DFT results

Q: What does r2SCAN on HSE06 geometries give for the iron–vacancy complex (Fe_Ga–V_N) in wurtzite GaN (P63mc, no. 186) (charge 0, spin 2, about Cs symmetry, nucleus: Ga with 3 N at 1.94 to 1.96 Å, 3.05 Å from the atom with the most spin, mean of 2 alike) (remark: the isotropic part lacks core polarization; in a test radical the isotropic part was over 25% off the all-electron value)?
A: The gallium-69 contact hyperfine constant is -21.2 MHz and the ⁶⁹Ga anisotropic hyperfine parameter b (A∥ = a + 2b) is -1.14 MHz.